Calculated properties

[GGA-PBE] NiTiSi₂ in P4/mmm, no. 123, Zr replacing Ti, 1 in every 8 substituted: density of states within about 0.4 eV of the Fermi energy = 0.498 states/eV per atom
[r²SCAN] B1 titanium monocarbide: density of states within about 0.4 eV of the Fermi energy = 0.132 states/eV per atom